Ru (ruthenium) (P63/mmc), free-standing 0.68 nm thick (11-20) film, slab of 5 atomic layers, ordered O adlayer (5 atoms/nm²) on the top surface | RPBE on rescaled r2SCAN geometries (remark: functionals differ widely on its moments) | largest atomic magnetic moment: 0.46 μB | lowest atomic magnetic moment (negative if opposed to the largest): -0.23 μB | net sum of the atomic magnetic moments (per 11-atom cell): 0.43 μB
CoAl (cobalt aluminide) (Pm-3m), free-standing 1.74 nm diameter [110] nanowire, wire stoichiometry Al42Co42, 84 atoms in the 1D unit cell | RPBE on rescaled PBEsol geometries | largest atomic magnetic moment: 1.43 μB | lowest atomic magnetic moment (negative if opposed to the largest): -1.33 μB | net sum of the atomic magnetic moments (per 84-atom cell): 6.57 μB
VAl3 (vanadium trialuminide) (I4/mmm), cleavage on the (100) plane, D0₂₂-type, symmetric mixed V/Al termination, interplanar spacing at the cut 1.87 Å | r²SCAN (remark: r2SCAN probably overstates the clean faces' magnetism) | largest atomic magnetic moment (at a rigid opening of 0.49 Å): 0.42 μB | largest atomic magnetic moment (at a rigid opening of 0.6 Å): 0.90 μB | largest atomic magnetic moment (at a rigid opening of 0.8 Å): 1.66 μB | largest atomic magnetic moment (at a rigid opening of 1.05 Å): 1.80 μB | largest atomic magnetic moment (at a rigid opening of 1.4 Å): 1.87 μB | largest atomic magnetic moment (at a rigid opening of 1.9 Å): 1.81 μB
Ni (nickel) (Fm-3m), free-standing 3 nm thick (111) film, thickness of 15 atomic planes | GGA-PBEsol | largest atomic magnetic moment: 0.66 μB | lowest atomic magnetic moment (negative if opposed to the largest): 0.61 μB | net sum of the atomic magnetic moments (per 15-atom cell): 9.40 μB
TiAl (titanium aluminide) (P4/mmm), free-standing 3.01 nm thick (111) film, slab of 13 atomic layers, Miller indices based on the 4-atom cell | PBEsol on rescaled r2SCAN geometries (remark: functionals differ widely on its moments) | largest atomic magnetic moment: 0.51 μB | lowest atomic magnetic moment (negative if opposed to the largest): -0.02 μB | net sum of the atomic magnetic moments (per 26-atom cell): 1.12 μB
AlN (aluminum nitride) (P63mc), cleavage through a sheet of C on N sites in the (10-10) plane, wurtzite-type, 1 C per 4 planar primitive cells (1.62 at./nm²), electrically neutral cell, fracture through the 1.79 Å gap between atomic planes, Al and N in the outermost layer of each face | r²SCAN | largest atomic magnetic moment (at a rigid opening of 0.25 Å): 0.35 μB | largest atomic magnetic moment (at a rigid opening of 0.45 Å): 0.35 μB | largest atomic magnetic moment (at a rigid opening of 0.65 Å): 0.34 μB | largest atomic magnetic moment (at a rigid opening of 0.9 Å): 0.34 μB | largest atomic magnetic moment (at a rigid opening of 1.4 Å): 0.36 μB | largest atomic magnetic moment (at a rigid opening of 2.2 Å): 0.39 μB
Ti (titanium) (P63/mmc), free-standing 0.76 nm thick (10-10) film, 6-atomic-layer slab, Ti-terminated on both sides with an unrelaxed first interlayer spacing of 0.85 Å | RPBE on rescaled r2SCAN geometries (remark: a lower magnetic state may have been missed; the relaxation wasn't fully converged; functionals differ widely on its moments) | largest atomic magnetic moment: 0.37 μB | lowest atomic magnetic moment (negative if opposed to the largest): 0.00 μB | net sum of the atomic magnetic moments (per 6-atom cell): 1.02 μB
Ta2N (ditantalum nitride) (P-3m1), free-standing 1.78 nm thick (10-10) film, 20 atomic planes, both surfaces truncated at the Ta plane 0.89 Å above the next Ta plane | RPBE on rescaled r2SCAN geometries (remark: functionals differ widely on its moments) | largest atomic magnetic moment: 0.00 μB
NbP (niobium phosphide) (I41md), free-standing 1.84 nm thick (100) film, thickness of 11 atomic planes | PBEsol on rescaled r2SCAN geometries (remark: functionals differ widely on its moments) | largest atomic magnetic moment: 0.00 μB
OsAl (Pm-3m), free-standing 1.21 nm diameter [110] nanowire, wire stoichiometry Al18Os18, 36 atoms in the 1D unit cell | RPBE on rescaled r2SCAN geometries (remark: functionals differ widely on its moments) | largest atomic magnetic moment: 0.34 μB | lowest atomic magnetic moment (negative if opposed to the largest): 0.00 μB | net sum of the atomic magnetic moments (per 36-atom cell): 1.52 μB
TaN (tantalum nitride) (P-6m2), cleavage through a sheet of Cr on Ta sites in the (10-10) plane, WC prototype, Cr coverage 2.95 nm⁻², i.e. 1 Cr per 4 primitive in-plane cells, charge-neutral supercell, cut through an interplanar gap of 1.70 Å, one face N-terminated and the other Ta-terminated | r²SCAN (remark: r2SCAN probably overstates the clean faces' magnetism) | largest atomic magnetic moment (at a rigid opening of 2.2 Å): 2.62 μB | largest atomic magnetic moment (rigidly separated, far apart): 2.50 μB
VSi2 (P6222), free-standing 1.17 nm diameter [2-1-10] nanowire, 39 atoms per repeat, as V13Si26 | PBEsol on rescaled r2SCAN geometries (remark: partly reconstructed from the ideal cut) | largest atomic magnetic moment: 1.18 μB | lowest atomic magnetic moment (negative if opposed to the largest): -0.04 μB | net sum of the atomic magnetic moments (per 39-atom cell): 1.03 μB